Cu3Al2 (C2/m), (100) surface, 3.5 Å film | PBE | electron work function 4.3 eV
gamma-magnesium silver antimonide(110), 9.2 Å slab | r²SCAN | electron work function 4.0 eV